Simulation summary

Calculations on the reaction dmbd* + O* → CH3C(CH2)C(CH2)CH2* + OH* on Ru(10-15) (dmbd: 2,3-dimethylbutadiene) with RPBE//rev-vdW-DF2 yield a barrier height from the separately adsorbed reactants of 2.16 eV.